First-principles data

formula, space group, system, functional, remark, result
β-hafnium nitride chloride, -, "point defect V_Hf[0], 24-atom supercell", PBE+D3(BJ), -, net spin moment of the cell 2 μB; largest spin moment on one atom 0.350 μB
PbFCl, "P6₃/mmc, No. 194", "point defect O_F, with 12.5% oxygen", GGA-PBE, -, net spin moment of the cell 1 μB; largest spin moment on one atom 0.478 μB
YN, F-43m, "neutral N interstitial, 32-atom cell", GGA-PBE, -, net spin moment of the cell 1 μB; largest spin moment on one atom 0.230 μB
ScGa2N3, P3m1, "neutral Li interstitial, 48-atom cell", r²SCAN, "doubtful: the moment doesn't fit the electron count, so bands are partly filled on this k-mesh", net spin moment of the cell 0.875 μB; largest spin moment on one atom 0.073 μB
HfO2, P42/nmc, "neutral Hf vacancy, under +1% of biaxial strain in the (001) plane, 24-atom cell", DFT-LDA, -, net spin moment of the cell 4 μB; largest spin moment on one atom 0.528 μB
Zn₂SnGeO₆, "R3, No. 146", "point defect V_Sn[0], 40-atom supercell", PBE+rVV10L, -, net spin moment of the cell 4.001 μB; largest spin moment on one atom 0.331 μB
nickel oxide (NiO), "R3̄m, No. 166", "point defect Li_Ni, 1-in-14 replacement", GGA-PBEsol, doubtful, net spin moment of the cell 1 μB
manganese cobalt nitride Mn₂Co₂N, "Cmmm, No. 65", "point defect C_N, 1-in-5 replacement", HSE03, -, net spin moment of the cell 47.32 μB; largest spin moment on one atom 2.903 μB
Al2SeS, -, "Cd substituting for Al (next to 1 Al and 3 S) in a sheet, 12.5% Cd", r2SCAN+D3(BJ), -, net spin moment of the cell 1 μB; largest spin moment on one atom 0.095 μB
indium gallium telluride InGa₃Te₄, "P3m1, No. 156", "point defect Pb_Ga (site 1 of 3), 1-in-12 replacement", rev-vdW-DF2, "doubtful: the moment doesn't fit the electron count, so bands are partly filled on this k-mesh", net spin moment of the cell 0.762 μB; largest spin moment on one atom 0.080 μB
barium strontium hafnium oxide BaSrHf₂O₆, "Cmmm, No. 65", "point defect Oᵢ[0], 30-atom supercell", GGA-PBE, -, net spin moment of the cell 2 μB; largest spin moment on one atom 1.079 μB
platinum ditelluride (PtTe₂), -, "point defect P_Te in a sheet, with 4.17% phosphorus", DFT-LDA, doubtful, net spin moment of the cell 0.500 μB; largest spin moment on one atom 0.158 μB
Al3PAs2, Cc, "neutral Al vacancy (site 2 of 3), 36-atom cell", GGA-PBEsol, "doubtful: the moment doesn't fit the electron count, so bands are partly filled on this k-mesh", net spin moment of the cell 1.214 μB; largest spin moment on one atom 0.120 μB
tetragonal lead titanate, -, "point defect In_Pb, 1-in-6 replacement", r²SCAN, -, net spin moment of the cell 1 μB; largest spin moment on one atom 0.183 μB
Ge3Si3N8, C2, "neutral Si vacancy (site 1 of 2), 28-atom cell", PBEsol+D3(BJ), -, net spin moment of the cell 4 μB; largest spin moment on one atom 0.242 μB
magnesium manganese oxide MgMnO₂, "C2/m, No. 12", "point defect Mn_Mg[0], 32-atom supercell", GGA-PBEsol, -, net spin moment of the cell 4.999 μB; largest spin moment on one atom 4.361 μB
AlN, I4/mmm, "neutral Al vacancy, under -2% of biaxial strain in the (001) plane, 32-atom cell", DFT-LDA, "doubtful: the moment doesn't fit the electron count, so bands are partly filled on this k-mesh", net spin moment of the cell 0.624 μB; largest spin moment on one atom 0.093 μB
ilmenite-type magnesium titanate, -, "point defect Cu_Mg, 1-in-8 replacement", RPBE, -, net spin moment of the cell 1 μB; largest spin moment on one atom 0.592 μB
lithium tantalum niobium oxide Li₂TaNbO₆, "R3, No. 146", "point defect V_Nb[0], 40-atom supercell", GGA-PBEsol, -, net spin moment of the cell 5 μB; largest spin moment on one atom 0.846 μB
Ga₂Al₃As₃Sb₂, "P1, No. 1", "point defect Al_Sb[0] (next to 3 Al and 1 Ga), 30-atom supercell", PBE+D3, doubtful, net spin moment of the cell 0.166 μB; largest spin moment on one atom 0.050 μB
lithium fluoride (LiF), -, "point defect V_Li[0], 32-atom supercell", GGA-PBE, -, net spin moment of the cell 1 μB; largest spin moment on one atom 0.078 μB
W₂Mo₂S₇Te, "P3m1, No. 156", "point defect V_Mo[0] (next to 3 S and 3 Te), 36-atom supercell", r²SCAN, doubtful, net spin moment of the cell 0.320 μB; largest spin moment on one atom 0.105 μB
CrO3, Ama2, "neutral O vacancy (site 3 of 3), 32-atom cell", rVV10, -, net spin moment of the cell 2 μB; largest spin moment on one atom 0.476 μB
rubidium chromium chloride Rb₃Cr₂Cl₉, "P6₃/mmc, No. 194", "point defect W_Cr, 1-in-4 replacement", r2SCAN+rVV10, doubtful, net spin moment of the cell 6 μB
silicon (Si), -, "point defect V_Si[0], 54-atom supercell", GGA-PBEsol, doubtful, net spin moment of the cell 0.249 μB; largest spin moment on one atom 0.015 μB
Al₅InGa₂P₆As₂, "P1, No. 1", "point defect V_P[0] (site 3 of 6), 32-atom supercell", r²SCAN, doubtful, net spin moment of the cell 0.333 μB; largest spin moment on one atom 0.046 μB
Ge₃Si, "Cm, No. 8", "point defect V_Ge[0] (site 6 of 9), 36-atom supercell", GGA-PBEsol, doubtful, net spin moment of the cell 0.209 μB; largest spin moment on one atom 0.021 μB
intermetallic TaCo₂, "R3̄m, No. 166", "point defect V_Co[0] (site 2 of 2), 24-atom simulation cell, +1% equibiaxial strain parallel to (111)", r²SCAN, doubtful, net spin moment of the cell 23.98 μB
ZnN₂O₆, "Pa3̄, No. 205", "point defect In_Zn, 1-in-4 replacement", GGA-PBE, -, net spin moment of the cell 1 μB; largest spin moment on one atom 0.086 μB
Zn₂SSe, "P3m1, No. 156", "point defect As_S, doped at 1 in 9, biaxially strained by +1% in the (0001) plane", r²SCAN, doubtful, net spin moment of the cell 0.250 μB; largest spin moment on one atom 0.048 μB
W2MoS4Se2, -, "Fe substituting for W (next to 6 S) in a sheet, 25% Fe", HSE03, -, net spin moment of the cell 2 μB; largest spin moment on one atom 2.869 μB
monoclinic zirconia, "P2₁/c, No. 14", "point defect Nb_Zr, with 25% niobium", GGA-PBEsol, -, net spin moment of the cell 1 μB; largest spin moment on one atom 0.493 μB